## InN$_{4}$ScY$_{2}$ [P4/mmm, tetragonal], (001) plane strained biaxially by -1.5%
vdW-DF3-opt1 results
lowest q = 0 optical phonon frequency ν$_{opt}$ (minus sign if imaginary): -210.0 cm^-1

## ordered Ge$_{0.6}$Si$_{0.4}$ [R$\bar{3}$m, rhombohedral], (0001) plane strained biaxially by +1.5%
PBEsol results
lowest q = 0 optical phonon frequency ν$_{opt}$ (minus sign if imaginary): 51.00 cm^-1

## CsH$_{4}$N$_{2}$Na [Pm, monoclinic]
PBEsol results
lowest q = 0 optical phonon frequency ν$_{opt}$ (minus sign if imaginary): -330.2 cm^-1
one-third of the trace of the high-frequency dielectric tensor: 2.737
directionally averaged long-wavelength refractive index: 1.655

## F$_{6}$FeNb [Fm$\bar{3}$m, cubic], (001) plane strained biaxially by +0.5%
PET-OMat-S (machine-learned potential) results
lowest q = 0 optical phonon frequency ν$_{opt}$ (minus sign if imaginary): 28.26 cm^-1